Computed values

We ran PET-OMat-S (machine-learned potential) on Ba₂LiNS (P4/mmm) and found that its shear modulus (Hill average) is 27.17 GPa, its Young's modulus (Hill average) is 67.68 GPa, its elastic constant C11 is 102.3 GPa, its elastic constant C12 is 34.91 GPa, its elastic constant C13 is 12.41 GPa and its elastic constant C33 is 82.29 GPa.

When the indium aluminum arsenide In₅AlAs₆ (Pmm2) is calculated with PBEsol, the shear modulus (Hill average) is 27.78 GPa, the Young's modulus (Hill average) is 71.78 GPa, the Poisson's ratio (Hill average) is 0.292, the Vickers hardness (empirical estimate) is 4.194 GPa, the longitudinal speed of sound in a polycrystal is 4.208 km/s and the transverse speed of sound in a polycrystal is 2.280 km/s.

We ran PBEsol on the cadmium indium bismuth oxide Cd₂InBiO₆ (R3) and found that its shear modulus (Hill average) is 53.48 GPa, its Young's modulus (Hill average) is 142.3 GPa, its elastic constant C11 is 244.0 GPa, its elastic constant C12 is 131.8 GPa, its elastic constant C13 is 96.52 GPa and its elastic constant C33 is 163.7 GPa.

When AuPS2 (Cm) is calculated with PET-OMAD-S+D3(BJ) (machine-learned potential), the shear modulus (Hill average) is 25.77 GPa, the Young's modulus (Hill average) is 65.99 GPa and the Poisson's ratio (Hill average) is 0.280.

When the lanthanum ruthenium rhodium boride LaRuRh₂B (P4/mmm) is calculated with MACE-MPA-0 (machine-learned potential), the shear modulus (Hill average) is 59.17 GPa, the Young's modulus (Hill average) is 157.5 GPa, the elastic constant C11 is 262.3 GPa, the elastic constant C12 is 97.71 GPa, the elastic constant C13 is 101.8 GPa and the elastic constant C33 is 267.1 GPa.

We ran MACE-MPA-0 (machine-learned potential) on the barium nickel zinc fluoride BaNiZnF₆ (P312) and found that its shear modulus (Hill average) is 24.00 GPa, its Young's modulus (Hill average) is 63.44 GPa, its elastic constant C11 is 99.96 GPa, its elastic constant C12 is 48.44 GPa, its elastic constant C13 is 42.66 GPa and its elastic constant C33 is 73.84 GPa.

When the calcium thallium telluride CaTl₂Te₄ (Cccm) is calculated with PET-OMAD-S (machine-learned potential), the shear modulus (Hill average) is 11.44 GPa, the Young's modulus (Hill average) is 30.26 GPa, the Poisson's ratio (Hill average) is 0.322, the longitudinal speed of sound in a polycrystal is 2.521 km/s, the transverse speed of sound in a polycrystal is 1.291 km/s and the elastic Debye temperature is 134.0 K.

We ran PBEsol on ZnCd₂S₂Te (P3m1) and found that its shear modulus (Hill average) is 17.79 GPa, its Young's modulus (Hill average) is 48.12 GPa, its elastic constant C11 is 77.95 GPa, its elastic constant C12 is 39.24 GPa, its elastic constant C13 is 38.91 GPa and its elastic constant C33 is 100.5 GPa.

We ran MACE-MPA-0 (machine-learned potential) on IrCoTa₂Zr₂Si₄ (C222) and found that its shear modulus (Hill average) is 52.31 GPa, its Young's modulus (Hill average) is 142.7 GPa, its highest zone-centre vibration of the computed cell is 492.0 cm⁻¹, its Poisson's ratio (Hill average) is 0.364, its longitudinal speed of sound in a polycrystal is 5.138 km/s and its transverse speed of sound in a polycrystal is 2.377 km/s.

We ran vdW-DF-cx on Cs2RbIrCl6 (Fm-3m) and found that its shear modulus (Hill average) is 11.15 GPa, its Young's modulus (Hill average) is 29.44 GPa, its elastic constant C11 is 69.70 GPa, its elastic constant C12 is 6.02 GPa and its elastic constant C44 is 4.51 GPa.

When the Mg-Pt-Zn compound MgPtZn (Amm2) is calculated with PET-MAD-S 1.6 (machine-learned potential), the shear modulus (Hill average) is 41.53 GPa, the Young's modulus (Hill average) is 111.0 GPa, the Poisson's ratio (Hill average) is 0.336, the longitudinal speed of sound in a polycrystal is 4.021 km/s, the transverse speed of sound in a polycrystal is 1.998 km/s and the elastic Debye temperature is 269.8 K.

We ran PET-MAD-S 1.6+D3(BJ) (machine-learned potential) on the cesium zinc arsenide CsZnAs (C2/m) and found that its shear modulus (Hill average) is 12.84 GPa, its Young's modulus (Hill average) is 32.47 GPa, its Poisson's ratio (Hill average) is 0.264, its longitudinal speed of sound in a polycrystal is 2.893 km/s, its transverse speed of sound in a polycrystal is 1.638 km/s and its elastic Debye temperature is 171.5 K.

When Al₃InP₃Sb (P3m1) is calculated with MACE-MPA-0 (machine-learned potential), the shear modulus (Hill average) is 32.40 GPa, the Young's modulus (Hill average) is 84.71 GPa, the elastic constant C11 is 115.5 GPa, the elastic constant C12 is 55.98 GPa, the elastic constant C13 is 44.92 GPa and the elastic constant C33 is 136.2 GPa.

When the potassium yttrium ruthenium hydride KYRuH₆ (F-43m) is calculated with MACE-MPA-0 (machine-learned potential), the shear modulus (Hill average) is 31.98 GPa, the Young's modulus (Hill average) is 81.72 GPa, the elastic constant C11 is 109.8 GPa, the elastic constant C12 is 36.93 GPa, the elastic constant C44 is 29.31 GPa and the Poisson's ratio (Hill average) is 0.278.

We ran MACE-MPA-0 (machine-learned potential) on the molybdenum tungsten titanium silicide Mo₂WTiSi₄ (Pmm2) (remark: doubtful: it relaxed to a cell whose proportions differ from the given one's by over 8%) and found that its shear modulus (Hill average) is 71.43 GPa, its Young's modulus (Hill average) is 187.4 GPa, its Poisson's ratio (Hill average) is 0.312, its longitudinal speed of sound in a polycrystal is 5.971 km/s, its transverse speed of sound in a polycrystal is 3.121 km/s and its elastic Debye temperature is 419.9 K.

We ran PET-OMAD-S (machine-learned potential) on KRbAu2 (P4/mmm) and found that its shear modulus (Hill average) is 9.21 GPa, its Young's modulus (Hill average) is 23.23 GPa, its elastic constant C11 is 23.66 GPa, its elastic constant C12 is 11.77 GPa, its elastic constant C13 is 11.00 GPa and its elastic constant C33 is 32.20 GPa.

We ran MACE-MPA-0+D3(BJ) (machine-learned potential) on the lithium niobium osmium silicide LiNbOsSi (F-43m) and found that its shear modulus (Hill average) is 85.78 GPa, its Young's modulus (Hill average) is 231.2 GPa, its elastic constant C11 is 317.4 GPa, its elastic constant C12 is 220.6 GPa, its elastic constant C44 is 125.8 GPa and its Poisson's ratio (Hill average) is 0.348.

When In₃P₂Sb (I-4m2) is calculated with PET-OMat-S (machine-learned potential), the shear modulus (Hill average) is 23.97 GPa, the Young's modulus (Hill average) is 61.74 GPa, the elastic constant C11 is 85.59 GPa, the elastic constant C12 is 20.80 GPa, the elastic constant C13 is 38.79 GPa and the elastic constant C33 is 68.26 GPa.

We ran PBEsol on Cd₃ZnMg₂Se₄Te₂ (P1) and found that its shear modulus (Hill average) is 15.86 GPa, its Young's modulus (Hill average) is 42.83 GPa, its highest zone-centre vibration of the computed cell is 282.1 cm⁻¹, its energy of mixing from MgZn2Se2Te and MgCd2Se2Te in the Cm structure is 0.851 meV/atom, its Poisson's ratio (Hill average) is 0.350 and its longitudinal speed of sound in a polycrystal is 3.715 km/s.

When V4Co4Si3Ge (P-43m) is calculated with PBEsol, the shear modulus (Hill average) is 108.6 GPa, the Young's modulus (Hill average) is 277.1 GPa, the highest zone-centre vibration of the computed cell is 405.3 cm⁻¹, the energy of mixing from VCoGe and VCoSi in the F-43m structure is 0.500 meV/atom, the Poisson's ratio (Hill average) is 0.276 and the longitudinal speed of sound in a polycrystal is 7.436 km/s.

When the Ti-Ru-Rh-Al compound TiRuRhAl (F-43m) is calculated with r2SCAN, the shear modulus (Hill average) is 134.1 GPa, the Young's modulus (Hill average) is 336.2 GPa, the elastic constant C11 is 423.4 GPa, the elastic constant C12 is 129.7 GPa, the elastic constant C44 is 126.2 GPa and the Poisson's ratio (Hill average) is 0.254.

We ran SevenNet-0 (machine-learned potential) on AuPdIn2 (Pm) (remark: doubtful) and found that its shear modulus (Hill average) is 10.56 GPa, its Young's modulus (Hill average) is 30.22 GPa, its Poisson's ratio (Hill average) is 0.430, its longitudinal speed of sound in a polycrystal is 2.818 km/s, its transverse speed of sound in a polycrystal is 0.984 km/s and its elastic Debye temperature is 122.1 K.

We ran PET-OMAD-S (machine-learned potential) on Al₂Ga₂P₂BiSb (Pmm2) and found that its shear modulus (Hill average) is 28.37 GPa, its Young's modulus (Hill average) is 73.45 GPa, its Poisson's ratio (Hill average) is 0.294, its longitudinal speed of sound in a polycrystal is 4.456 km/s, its transverse speed of sound in a polycrystal is 2.405 km/s and its elastic Debye temperature is 274.1 K.

We ran PET-OMat-S (machine-learned potential) on MgZn7Si4 (P-43m) and found that its shear modulus (Hill average) is 20.13 GPa, its Young's modulus (Hill average) is 54.57 GPa, its highest zone-centre vibration of the computed cell is 324.6 cm⁻¹, its energy of mixing from Mg2Si and Zn2Si in the Fm-3m structure is 7.853 meV/atom, its Poisson's ratio (Hill average) is 0.356 and its longitudinal speed of sound in a polycrystal is 4.401 km/s.

We ran Stillinger-Weber (force field) on Zn₂CdSTe₂ (I-4m2) and found that its shear modulus (Hill average) is 24.57 GPa, its Young's modulus (Hill average) is 65.22 GPa, its elastic constant C11 is 94.12 GPa, its elastic constant C12 is 42.90 GPa, its elastic constant C13 is 51.50 GPa and its elastic constant C33 is 86.33 GPa.

When the rubidium sodium zinc fluoride Rb₂NaZnF₆ (Fm-3m) is calculated with r2SCAN, the shear modulus (Hill average) is 24.11 GPa, the Young's modulus (Hill average) is 61.89 GPa, the Poisson's ratio (Hill average) is 0.283, the longitudinal speed of sound in a polycrystal is 4.377 km/s, the transverse speed of sound in a polycrystal is 2.406 km/s and the elastic Debye temperature is 324.6 K.

We ran PET-MAD-S 1.6 (machine-learned potential) on LaMg2Zn2 (I4/mmm) (remark: doubtful: the cell is unstable against strain in DFT) and found that its shear modulus (Hill average) is 17.43 GPa, its Young's modulus (Hill average) is 47.28 GPa, its elastic constant C11 is 63.92 GPa, its elastic constant C12 is 58.21 GPa, its elastic constant C13 is 42.42 GPa and its elastic constant C33 is 79.26 GPa.

We ran PET-OMat-S (machine-learned potential) on Mg₆GeO₈ (Fm-3m) and found that its shear modulus (Hill average) is 96.42 GPa, its Young's modulus (Hill average) is 233.5 GPa, its elastic constant C11 is 234.9 GPa, its elastic constant C12 is 84.40 GPa, its elastic constant C44 is 113.8 GPa and its Poisson's ratio (Hill average) is 0.211.

When Zn6GeO8 (Fm-3m) is calculated with MACE-MPA-0 (machine-learned potential), the shear modulus (Hill average) is 53.27 GPa, the Young's modulus (Hill average) is 142.9 GPa, the elastic constant C11 is 196.7 GPa, the elastic constant C12 is 126.2 GPa, the elastic constant C44 is 70.24 GPa and the highest zone-centre vibration of the computed cell is 550.3 cm⁻¹.

When the Pt-Pd-Ag-Mg compound PtPdAgMg (Pmmm) is calculated with PET-OMAD-S (machine-learned potential), the shear modulus (Hill average) is 48.22 GPa, the Young's modulus (Hill average) is 129.7 GPa, the Poisson's ratio (Hill average) is 0.345, the longitudinal speed of sound in a polycrystal is 4.177 km/s, the transverse speed of sound in a polycrystal is 2.033 km/s and the elastic Debye temperature is 273.1 K.

We ran PET-OMAD-S (machine-learned potential) on the Mg-Ti-Rh-Al compound MgTiRhAl (F-43m) and found that its shear modulus (Hill average) is 53.41 GPa, its Young's modulus (Hill average) is 141.1 GPa, its elastic constant C11 is 166.9 GPa, its elastic constant C12 is 113.4 GPa, its elastic constant C44 is 84.56 GPa and its Poisson's ratio (Hill average) is 0.321.

When Ti6CuTe2 (P-62m) is calculated with PET-OMAD-S (machine-learned potential), the shear modulus (Hill average) is 58.14 GPa, the Young's modulus (Hill average) is 150.5 GPa, the elastic constant C11 is 211.4 GPa, the elastic constant C12 is 80.97 GPa, the elastic constant C13 is 92.06 GPa and the elastic constant C33 is 154.6 GPa.